Simulation summary

| Compound | Space group | System | Theory | Result |
|---|---|---|---|---|
| LiSi2B | P42/nmc | (101) surface | DFT (PBEsol) | surface energy σ 1.44 J/m^2 |
| KSr$_{2}$Ni$_{2}$O$_{6}$ | P$\bar{1}$, triclinic | - | r2SCAN+U | volume per atom 12.9 Å³ per atom |